Computed values

Formula & Space group & Case & Theory & Voronoi atomic spin population ρ [electrons] \\
\hline
diamond cubic Si & Fd$\bar{3}$m & point defect Se$_{Si}$, charge +1, spin 1/2, about Td symmetry, nucleus: Si with 4 Si at 2.35 to 2.36 Å, 3.71 Å from the atom with the most spin, mean of 12 alike & PBEsol on HSE06 geometries & 0.009 \\